Compound & Symmetry & Case & Method & Remark & Result & measured \\
\hline
HfO2 & Pca21 & (100) surface, 10.4 Å film & HSE06@PBE & - & theoretical energy gap 5.99 eV & bulk HfO2 (amorphous): band gap = 5.7 eV (electron energy loss spectroscopy) \\
(11-20) CoFe surface & P-6m2, hexagonal & 4.9 Å film & GGA-PBE & doubtful & mean nearest-neighbour (NN) spacing 2.329 angstrom; film thickness measured between the outermost atomic centers 3.537 angstrom; closest atom–atom distance 2.316 angstrom & - \\